| crystal | symmetry | case | theory | remark | result |
|---|---|---|---|---|---|
| the reaction AlH3(N(CH3)3)* → AlH3* + N(CH3)3* on Al-terminated Al3Ti(110) precovered with 7.1 Br per nm² | - | 1.4 nm² cell | rev-vdW-DF2 | this method missed its lab check on clean surfaces' barriers; the surface itself rearranges; the layer rearranges into a lower form than its reference; the search may have missed a lower arrangement of the layer; may include a further rebuilding of the surface; only an estimate, as no saddle converged | transition-state energy relative to the gas-phase reactant 0.19 eV; ETS(covered) − ETS(clean), both relative to the gas phase 1.08 eV |
| initially bare Nb(110), after adsorbing 4.3 O per nm² | - | 0.92 nm² cell | r2SCAN+rVV10 | - | number of broken back bonds per cell 0 |
| SiC | F-43m | F on C's site at the Si core of the 90° Shockley partial, Burgers vector 1/6⟨112⟩, line along ⟨110⟩, glide plane (111), core structure: glide set, with the double-period reconstruction, one defect per 12.3 Å of line | r²SCAN | this method missed its lab check in Si; an electronic state is unsure | binding energy to the dislocation (positive = attractive) at a Fermi level 0.52 eV above the VBM 1.76 eV; binding energy to the dislocation (positive = attractive) at a Fermi level 1.72 eV above the VBM 2.33 eV |
| As2Se3 glass | - | reaction Se-Se + H2O → Se-OH + H-Se of one molecule with one Se-Se bond, at one 2.36 Å bond picked for a low product, with the attacked Se bonded to 1 Se and 1 As, and the leaving Se to 1 Se and 1 As at an angle of 108° to the bond | transition-state theory on r2SCAN+rVV10 | not checked against measurements; a learned potential made the glass; other bonds change too; may be several orders of magnitude too high; the highest of 2 saddles; a higher saddle may lie on the way; no tunnelling or back reaction | log10 of the first-order rate constant in s⁻¹ at 25 °C for a molecule adjacent to the bond -26.2; decadic logarithm of the rate in s⁻¹, normalised per bond, with the dissolved molecules in equilibrium with 1 bar of gas at 25 °C -26.2 |
| GaMe3 adsorbed on α-cristobalite SiO2(101) with 4.9 Cl per nm² | - | coverage 0.61 per nm², intact | HSE06-D3//r2SCAN+rVV10 | not checked against measurements; at best metastable, as a reacted form is lower in r2SCAN+rVV10 | ΔE_ads (negative means binding) -0.44 eV |
| Br/Cu(110) at a coverage of 1.4 atoms/nm² | - | recoil ejection of Br from the surface, kick along the outward normal to the Br atom, which has 2 Br-Cu bonds to the surface and is outermost, 0.72 nm² cell at 0 K, one trajectory after a recoil of 3.864 eV | r2SCAN molecular dynamics | - | site-projected magnetic moment of the Br (atomic spheres) at 17.26 fs 0.00 Bohr magnetons; site-projected magnetic moment of the Br (atomic spheres) at 37.84 fs 0.00 Bohr magnetons; site-projected magnetic moment of the Br (atomic spheres) at 62.62 fs 0.00 Bohr magnetons; site-projected magnetic moment of the Br (atomic spheres) at 87.49 fs 0.00 Bohr magnetons; site-projected magnetic moment of the Br (atomic spheres) at 122.26 fs 0.36 Bohr magnetons |
| hexagonal La2O3 | P-3m1 | In on La's site | DD-RSH-CAM | - | nearest-neighbor In-O distance (charge state +2) 2.08 Å; In dopant offset from the lattice site at q = +2 0.56 Å; nearest-neighbor In-O distance (charge state 0) 2.05 Å; In dopant offset from the lattice site at q = 0 0.48 Å; nearest-neighbor In-O distance (charge state -2) 2.40 Å; In dopant offset from the lattice site at q = -2 0.23 Å |
| triclinic ordered GeSe0.75S0.25 | #2 | Sr atom occupying a Ge lattice site, an ordered alloy, on the 2i site with 1 S + 2 Se neighbours at a mean 2.53 Å | HSE06 | - | only stable charge state 0.00 e |
| two-atom system of uncharged Tc and Re in free space | - | lowest electronic state found, spin-unrestricted | scalar-relativistic Hartree-Fock | unlike r2SCAN's | excess of α over β electrons at an interatomic distance of 0.8 Å 4; excess of α over β electrons at an interatomic distance of 1.1 Å 4; excess of α over β electrons at an interatomic distance of 1.6 Å 0.00; excess of α over β electrons at an interatomic distance of 1.8 Å 0.00; excess of α over β electrons at an interatomic distance of 2 Å 0.00 |
| HfSiO4 | I41/amd | Ge on Hf's site, net spin 0 μB at charge 0 and 1 μB at charge -1 | HISS | one charge is never the lowest (negative U); such values missed their lab check | structural relaxation energy of the q = 0 state from the atomic positions of the q = -1 state 1.69 eV; SHR in charge state 0, from the geometry of charge state -1 44; ħω_eff, charge state q = 0, along the 0/-1 configuration coordinate 34 meV; structural relaxation energy of the q = -1 state from the atomic positions of the q = 0 state 2.01 eV; SHR in charge state -1, from the geometry of charge state 0 56; ħω_eff, charge state q = -1, along the 0/-1 configuration coordinate 33 meV |
| amorphous Si2N2O surface carrying 1.7 NH2, 3.4 OH and 3.4 NH per nm², with 0.8 HF per nm² adsorbed | - | removal of one surface atom as H2O(g), 1.18 nm² cell | r2SCAN+rVV10 | not checked against measurements; a rebuilt layer, which a real surface needn't reach; an upper bound; one patch of a glass that a learned potential made; the starting surface has a lower form | ΔE_rem (minimum over sites found, any ligands supplied by the surface) 3.72 eV |
| HfN | Fm-3m | interstitial I, most stable site, I takes a site of N and pushes that atom out, I next to 6 Hf and 12 N, host N displaced off the lattice sites, I taken from I2 gas | PBEsol on rescaled r2SCAN geometries | not checked against measurements; the lowest interstitial has a host atom off its site, which may take a high barrier to reach; the small cell strains the interstitial, raising its energy | solution energy without ZPE correction 13.93 eV; solution energy including r2SCAN zero-point energy 13.96 eV |
| a-In-Ga-O (cation ratio In:Ga = 1:1) | - | O atom (neighbours Ga at 1.88 Å (which has 4 O), Ga at 1.98 Å (5 O), In at 2.20 Å (5 O), In at 2.61 Å (5 O); 2.25 Å from the defect) at an O vacancy (charge 0; the missing O was bonded to 3 In and 1 Ga; nearest metals In at 1.7 Å, In at 2.0 Å, In at 2.4 Å, Ga at 2.4 Å and Ga at 3.4 Å) | HSE06 ΔSCF on r2SCAN geometries | not checked against measurements; a learned potential made the glass | O 1s core-level binding energy shift relative to the O average in the defect-free film -0.13 eV |
| monoclinic ZrO2 | P21/c | vanadium (V, which isn't a vacancy) on Zr's site, charge +2, spin 1/2, about C1 symmetry, nucleus: Zr with 7 O at 2.01 to 2.32 Å, 2.15 Å from the atom with the most spin | PBEsol on HSE06 geometries | hardly checked against measurements for such a metal; a lower, rearranged state exists; the isotropic part is numerically unsure by about 3 MHz; the isotropic part lacks core polarization | ⁹¹Zr Fermi contact term A_iso 8.82 MHz |
| gaseous Pt(NH2)(acac)⁺ | - | doublet, cation of: (acetylacetonato)(amido)platinum | ωB97X-D3(BJ) | - | charge on the Pt atom from Hirshfeld population analysis (HPA) 0.61 e; Hirshfeld charge of the amido ligand 0.18 e; total Hirshfeld charge of the acac fragment 0.21 e; net Hirshfeld spin population at the Pt site 0.32; Hirshfeld spin population on the NH2 ligand 0.64; Hirshfeld ρs(acac) 0.04 |
| a-In-Zn-O (cation ratio In:Zn = 1:5) | - | O atom (bonded to 2 In and 2 Zn; 3.39 Å from the defect) at an O vacancy (charge +2; the missing O was bonded to 2 In and 2 Zn; nearest metals In at 2.4 Å, In at 2.5 Å, Zn at 2.6 Å, Zn at 2.6 Å and Zn at 3.4 Å) | r²SCAN | not checked against measurements; a learned potential made the glass; without the cell's charged background, about 0.2 eV higher per unit of positive charge; with the core hole its sign may differ | initial-state O 1s core-level shift (CLS) from the mean O binding energy in the defect-free film 0.24 eV; initial-state contribution to the O 1s binding energy shift, referenced to the same atom with no defect present 0.08 eV |